Calculated properties

## Cd5HgS4Se2 in P3m1, neutral Se interstitial, 36-atom cell
r²SCAN+D4 results
calculated widest band gap in the vicinity of the Fermi level: 0.594 eV
calculated energy gap between occupied and unoccupied states: 0.594 eV

## Ge2Si3 in I41, neutral Li interstitial, 40-atom cell
r²SCAN results
calculated widest band gap in the vicinity of the Fermi level: 0.698 eV
calculated energy gap between occupied and unoccupied states: 0.000 eV

## Ca5As4P4 in C2/m
GW (G0W0 from PBEsol) results
calculated widest band gap in the vicinity of the Fermi level: 1.707 eV
calculated energy gap between occupied and unoccupied states: 1.707 eV

## S3Sc2 in Fddd
HSE results
calculated widest band gap in the vicinity of the Fermi level: 1.988 eV
calculated energy gap between occupied and unoccupied states: 1.988 eV
observed: band gap = 2.8 eV

## wurtz-stannite Cu2HgS4Si, Re substitutional on Hg, 1 in every 4 substituted
HSE03 results
calculated widest band gap in the vicinity of the Fermi level: 0.568 eV
calculated energy gap between occupied and unoccupied states: 0.568 eV
net spin magnetic moment per cell: 1 μB
maximum atom-resolved spin moment: 0.441 μB

## Ge2N8Si3Zr in Cc
evGW0@PBEsol results
calculated widest band gap in the vicinity of the Fermi level: 4.704 eV
calculated energy gap between occupied and unoccupied states: 4.704 eV

## ordered GaSe0.625S0.375 in P3m1, neutral Se vacancy (site 4 of 5), simulation box of 48 atoms
GW (G0W0 from PBEsol) results
calculated widest band gap in the vicinity of the Fermi level: 1.242 eV
calculated energy gap between occupied and unoccupied states: 1.242 eV

## Ca5Ge3O11 in P-1, Bi substitutional on Ge (site 3 of 3), 1 in every 6 substituted
r²SCAN results
calculated widest band gap in the vicinity of the Fermi level: 2.254 eV
calculated energy gap between occupied and unoccupied states: 0.981 eV

## Al3As3In4P4 in P1, neutral P-on-In antisite defect (site 4 of 4), simulation box of 28 atoms
HSE results
calculated widest band gap in the vicinity of the Fermi level: 0.574 eV
calculated energy gap between occupied and unoccupied states: 0.574 eV

## ordered Cd0.5Zn0.5Te in P-4m2, Mn substitutional on Zn, 1 in every 8 substituted
r²SCAN results
calculated widest band gap in the vicinity of the Fermi level: 1.301 eV
calculated energy gap between occupied and unoccupied states: 1.301 eV

## Sc2PbZrO6 in R3
HSE results
calculated widest band gap in the vicinity of the Fermi level: 4.352 eV
calculated energy gap between occupied and unoccupied states: 4.352 eV

## Mg3O7Zn4 in C2, neutral Mg vacancy (site 2 of 2), simulation box of 28 atoms
GGA-PBEsol results
calculated widest band gap in the vicinity of the Fermi level: 1.702 eV
calculated energy gap between occupied and unoccupied states: 0.000 eV